DFT results

Q: What does mBJ give for Ba2SrTi3O9 (space group Cm)?
A: The calculated largest gap near EF is 3.029 eV and the calculated ε(lowest unoccupied) − ε(highest occupied) is 3.029 eV.

Task: estimate the DFT-PBEsol result for Sr2Ca2SO3 (space group Imm2).
Answer: calculated band gap 2.6 eV

Q: What does DFT-PBEsol give for a neutral O vacancy (site 1 of 6) in MgSc2VO6 (space group P1) (30-atom cell)?
A: The net spin magnetisation per cell is 5 Bohr magnetons and the maximum spin magnetic moment on a single atom is 1.209 Bohr magnetons.

Task: estimate the hybrid DFT (HSE06) result for a sheet of CoTe (space group P4/nmm) (1 layer).
Answer: calculated band gap 0.0 eV

Q: What does hybrid DFT (HSE06) give for the (100) surface plane of barium platinum germanide (BaPtGe3) (space group I4mm) (6.8 Å thick)?
A: The work function Φ is 3.7 eV.

When undoped MgTiO3 (geikielite, R-3) is measured, the band gap is 3.7 eV.
Task: estimate the r2SCAN+D3(BJ) result for magnesium-site bismuth in geikielite (MgTiO3) (space group R-3) (site fraction 1/8).
Answer: calculated largest gap near EF 2.546 eV and calculated ε(lowest unoccupied) − ε(highest occupied) 0.257 eV

Q: What does DFT (r2SCAN) give for GeSi12C3 (space group P1)?
A: The electronic density of states near the Fermi level (within about 0.4 eV) is 0.102 states/eV per atom.

Q: What does rev-vdW-DF2 give for copper-site tantalum in auricupride (AuCu3) (site fraction 1/24)?
A: The electronic density of states near the Fermi level (within about 0.4 eV) is 0.384 states/eV per atom.

Q: What does hybrid DFT (HSE06) give for oxygen-site hydrogen (2-fold site) in β-ZnMoO4 (site fraction 1/16)?
A: The average distance from the dopant atom to the nearest neighboring atom is 1.682 angstrom and the per-atom volume change ΔV/V0 is 11.97 %.

Q: What does r2SCAN+D3(BJ) give for Hf2TiSe2Te4 (space group C2/m)?
A: The average spacing between adjacent layers is 6.661 angstrom.

Q: What does DFT-PBEsol give for selenium-site iodine in NpSbSe (space group P4/nmm) (site fraction 1/8)?
A: The electronic density of states near the Fermi level (within about 0.4 eV) is 2.099 states/eV per atom, the spin polarization P close to the Fermi level is 89.25 %, the net spin magnetisation per cell is 31.16 Bohr magnetons and the maximum spin magnetic moment on a single atom is 3.643 Bohr magnetons.

Task: estimate the DFT (r2SCAN) result for a neutral Ba vacancy (site 2 of 3) in Ba7Bi3O2 (space group I4/mmm) (24-atom cell, from the pure elements).
Answer: E_f 1.4 eV

Q: What does PET-OMat-S (machine-learned potential) give for Ca2CoCuO4 (space group Cmmm) (remark: doubtful: the cell and its end members may not have kept one structure)?
A: The CaCuO2–CaCoO2 mixing energy (Cmmm endmembers as reference) is 11.04 meV per atom.

Q: What does DFT-PBEsol give for the (001) surface of LaNiGe2 (space group Cmcm) (4.2 Å film)?
A: The electronic density of states near the Fermi level (within about 0.2 eV) is 0.935 states/eV per atom.

Task: estimate the mBEEF result for the (100) surface plane of calcium manganese antimonide (CaMnSb2) (space group P4/nmm) (8.6 Å thick) (remark: not the ground state; doubtful).
Answer: work function Φ 3.9 eV

Task: estimate the SG4 result for BeCu2I4 (space group I-42m).
Answer: hole conductivity effective mass (directional harmonic mean) 0.696 m0